Task: estimate the DFT-r2SCAN result for interstitial H (charge +1) in amorphous In-Ga-Zn oxide (In:Ga:Zn = 10:1:1) (remark: not checked against measurements; a learned potential made the glass; with the core hole its sign may differ; some sites aren't minima in HSE06; some sites include a lasting rearrangement of the glass).
Answer: 1σ of the initial-state O 1s ΔBE across 28 sites (mean over non-OH O within 4 Å of the defect, vs. the same atoms without the defect) 0.07 eV

Task: estimate the DFT-r2SCAN result for an O vacancy holding one H (charge -1; with two electrons trapped on metals) in a-InGaZnO (In:Ga:Zn = 3:1:1) (remark: not checked against measurements; a learned potential made the glass; with the core hole its sign may differ; most sites may ionize in a larger cell; some sites aren't minima in HSE06; some sites include a lasting rearrangement of the glass; most sites are probably less stable than at charge +1).
Answer: 1σ scatter of initial-state O 1s core-level binding-energy shifts over 30 sites, each averaged over the O within 4 Å of the defect, with respect to the same atoms in the defect-free structure 0.07 eV

Q: What does DFT-r2SCAN give for an O vacancy holding one H (charge -1; with two electrons trapped on metals) in amorphous In-Zn oxide (In:Zn = 2:1) (remark: not checked against measurements; a learned potential made the glass; with the core hole its sign may differ; most sites may ionize in a larger cell; some sites aren't minima in HSE06; some sites include a lasting rearrangement of the glass; most sites are probably less stable than at charge +1)?
A: The 1σ scatter of initial-state O 1s core-level binding-energy shifts over 22 sites, each averaged over the O within 4 Å of the defect, with respect to the same atoms in the defect-free structure is 0.07 eV.

Q: What does DFT-r2SCAN give for an O vacancy holding one H (charge +1) in amorphous In-Ga-Zn oxide (In:Ga:Zn = 1:2:1) (remark: not checked against measurements; a learned potential made the glass; with the core hole its sign may differ; some sites include a lasting rearrangement of the glass)?
A: The 1σ scatter of initial-state O 1s core-level binding-energy shifts over 24 sites, each averaged over the O within 4 Å of the defect, with respect to the same atoms in the defect-free structure is 0.08 eV.